DFT results

At the HSE06 hybrid DFT level, hexagonal Zr3N (P6_322) shows a cell volume per atom of 18.1 Å3/atom.
At the PET-OMat-S (machine-learned potential) level, rhombohedral NiSiO3 (R3c) shows a frequency of the lowest Γ-point optical mode (negative values denote imaginary frequencies) of 209.2 cm^-1.
At the AM05 level, cubic GaZnCoAg (F-43m) (with the lattice vectors of IrCoZnGa) shows a D(E) averaged from about 0.2 eV below to about 0.2 eV above E_F of 0.596 states/eV per atom, a mean carrier speed at the Fermi energy of 5.133 10⁵ m/s, a spin polarization around the Fermi energy of -15.62 % and a largest single-site spin moment (m_max) of 0.347 Bohr magnetons.
At the DFT-LDA level, CaIr2SiGe (I4mm) shows an E_f of -0.85 eV per atom.
According to GGA-PBEsol, monoclinic TaBiPbBaO6 (Cm) has a hole conductivity effective mass (directional harmonic mean) of 0.494 m_e, a polycrystalline shear modulus in the Voigt-Reuss-Hill approximation of 37.42 GPa, a polycrystalline Young's modulus (Hill) of 100.7 GPa, a Poisson's ratio from the Hill-averaged bulk and shear moduli of 0.345 and a longitudinal sound speed in the polycrystalline material of 4.187 km s⁻¹.
At the MS-B86bl level, Na2InBiIBr5 (P1) (remark: doubtful: it includes the strain energy of another functional's geometry) shows an E_f of -0.99 eV per atom.
According to r2SCAN+D3(BJ)+SOC, tetragonal Zr3MgN4 (I4/mmm) has an E_f of -1.88 eV per atom.
At the r2SCAN meta-GGA level, triclinic BeMgCsCl5 (P1) (remark: doubtful) shows a hole conductivity effective mass (directional harmonic mean) of 4.672 m_e.
At the GGA-PBEsol level, CdSnSe (P3m1) shows a D(E) averaged from about 0.2 eV below to about 0.2 eV above E_F of 0.342 states/eV per atom, a mean carrier speed at the Fermi energy of 7.751 10⁵ m/s, a polycrystalline shear modulus in the Voigt-Reuss-Hill approximation of 19.14 GPa, a polycrystalline Young's modulus (Hill) of 50.74 GPa, a stiffness matrix element C11 of 73.20 GPa and a stiffness matrix element C12 of 23.02 GPa.
At the r2SCANh level, rhombohedral perovskite NbKO3 ((0001) in-plane biaxial strain of -2%) shows a calculated lowest direct band-gap energy E_dir of 4.243 eV.
According to PET-OMat-S (machine-learned potential), rhombohedral AuRb2Cl (R3m) has a frequency of the lowest Γ-point optical mode (negative values denote imaginary frequencies) of 45.87 cm^-1.
At the GGA-PBEsol level, orthorhombic CuBa2O3 (Immm) shows a cell volume per atom of 16.5 Å3/atom.
According to GGA-PBEsol, cubic InIrTiCa (F-43m) has an E_f of -0.31 eV per atom.
According to RPA@PBEsol, trigonal CuNiRu (P3m1) (remark: doubtful: it includes the strain energy of another functional's geometry) has an E_f of 0.17 eV per atom.
At the DFT-LDA level, orthorhombic AlAgCo2 (Fmmm) shows a D(E) averaged from about 0.4 eV below to about 0.4 eV above E_F of 1.386 states/eV per atom, a spin polarization around the Fermi energy of -69.55 % and a largest single-site spin moment (m_max) of 1.081 Bohr magnetons.
At the r2SCAN meta-GGA level, orthorhombic In3Zn3Co3Zr2Hf (Imm2) (under biaxial strain of +1.5% in the (001) plane, other dimensions fixed) shows a frequency of the lowest Γ-point optical mode (negative values denote imaginary frequencies) of 42.09 cm^-1.